We ran DFT-PBEsol on the (10-10) surface of Mg3RhAl3Si2 in P-62m (11.6 Å film) and found that its work function Φ is 3.94 eV. We ran DFT-r2SCAN on a (010)-oriented surface of orthorhombic W2VGeSi5 in Fmm2 (13.6 Å thin film) and found that its work function Φ is 4.27 eV. When a (010)-oriented surface of monoclinic AlGaAsSb in Cm (13.3 Å thin film) is calculated with DFT-HSE06, the work function Φ is 4.53 eV. We ran r2SCAN+SOC on a (010)-oriented surface of monoclinic MoVAs4 in Cm (8.2 Å thin film) and found that its work function Φ is 4.70 eV. When a substitutional I impurity at the S site (I_S) in a sheet of WSTe (1 out of 12) is calculated with DFT-r2SCAN (remark: doubtful), the work function Φ is 3.88 eV. When a (110) film of LaIn (about 14 Å thick) is calculated with DFT-r2SCAN, the work function Φ is 3.08 eV. When a free-standing 2D crystal of monoclinic W2TaS3Se3 in Cm (3L) is calculated with mBEEF (remark: doubtful), the work function Φ is 5.51 eV. We ran DFT-PBEsol on a (10-11) thin film of Ag4Au (film thickness ~10 Å, {733}-oriented with respect to the parent cubic axes) and found that its work function Φ is 4.48 eV. We ran DFT-PBEsol on a (010)-oriented surface of monoclinic AlCu4WTi2 in P2_1/m (8.4 Å thin film) and found that its work function Φ is 3.97 eV. We ran rev-vdW-DF2 on a (100)-oriented surface of monoclinic PtLaGe3 in P2/m (8.5 Å thin film) and found that its work function Φ is 3.97 eV. When a (100)-oriented surface of tetragonal CuPdSrAsSb in P4/nmm (4.5 Å thin film) is calculated with vdW-DF3-opt1, the work function Φ is 4.21 eV. We ran HISS on the (110) surface of Hf3Zr2C5 in I4/mmm (9.3 Å film) and found that its work function Φ is 4.16 eV. When a (110)-oriented surface of tetragonal CuAg9 in P4/m (18.0 Å thin film) is calculated with HISS, the work function Φ is 3.92 eV. When a (010)-oriented surface of orthorhombic AlIn2NiIr2Ti3 in Amm2 (12.6 Å thin film) is calculated with r2SCAN-L, the work function Φ is 4.31 eV. We ran DFT-r2SCAN on a (101)-oriented surface of tetragonal CoIrGe4 in P4/mmm (10.0 Å thin film) and found that its work function Φ is 4.87 eV. We ran DFT-PBEsol on a (11-20)-oriented surface of trigonal MoV2CrN4 in P3m1 (6.8 Å thin film) and found that its work function Φ is 4.05 eV. We ran DFT-r2SCAN on a (10-10) film of Hf2Ni4ZnIn (about 7 Å thick, with Co for the outermost Ni) and found that its work function Φ is 4.19 eV. We ran DFT-r2SCAN on a (100)-oriented surface of triclinic Al4Zn4Ag3 in P-1 (4.7 Å thin film) and found that its work function Φ is 4.33 eV. When the (010) surface of MgNi5 in Cmmm (10.7 Å film) is calculated with DFT-r2SCAN, the work function Φ is 4.65 eV. We ran r2SCAN+SOC on a (100)-oriented surface of monoclinic Ti2TaSi3 in P2/m (5.6 Å thin film) and found that its work function Φ is 3.51 eV. When a (11-20) film of SrCuAs (about 8 Å thick (on the ordered crystal's own axes), with Sb for the outermost As) is calculated with DFT-PBEsol, the work function Φ is 3.36 eV. We ran DFT-PBEsol on a (001)-oriented surface of orthorhombic Ga4CoCa in Pmma (6.8 Å thin film) and found that its work function Φ is 3.24 eV. We ran DFT-PBEsol on the (110) surface of TiTa2NbC4 in P4mm (6.6 Å film) (remark: doubtful) and found that its work function Φ is 3.49 eV. We ran optB86b-vdW on a (100)-oriented surface of tetragonal ZnNiRhHf in I-4m2 (10.1 Å thin film) and found that its work function Φ is 4.45 eV.